First-principles data

A Nb-for-Pb substitution in orthorhombic lead zirconate (4h Wyckoff site, 8 O neighbours, mean distance 2.73 Å) was studied in DFT-r2SCAN, where its nearest-neighbour distance dNN of Nb (neighbour: O), charge +3 equals 1.93 Å, its Nb displacement from the ideal lattice site, charge state +3 equals 0.48 Å, its nearest-neighbour distance dNN of Nb (neighbour: O), charge +1 equals 2.12 Å, its Nb displacement from the ideal lattice site, charge state +1 equals 0.69 Å, its nearest-neighbour distance dNN of Nb (neighbour: O), charge -5 equals 2.19 Å and its Nb displacement from the ideal lattice site, charge state -5 equals 1.43 Å.